| compound | symmetry | system | method | result |
|---|---|---|---|---|
| ScIn2Hf4N7 | C2/m, monoclinic | aluminum incorporated on the indium sublattice, 1 out of 4 | HSE12 | density of states N(E) averaged over approximately EF ± 0.4 eV 0.114 states/eV per atom |
| MgCdZnO3 | P2/m, monoclinic | neutral zinc vacancy (site 1 of 2), supercell size: 24 atoms, reference: pure elements | PBEsol | E_f 3.68 eV |